Computed values

With PBEsol, we obtain for ordered Ta0.5Nb2.5Ru (#139) a computed energy band gap of 0.00 eV.
With mBEEF, we obtain for L21 TaCo2Al (-2.25% strain applied along the [110] axis) a computed energy band gap of 0.00 eV.
Calculations on ordered In0.5Ga0.5As0.25P0.75 (#160) with r2SCAN0 yield a computed energy band gap of 1.61 eV.
Calculations on LaIn2BiTeS3 (#6) with HSE06 yield a computed energy band gap of 0.90 eV.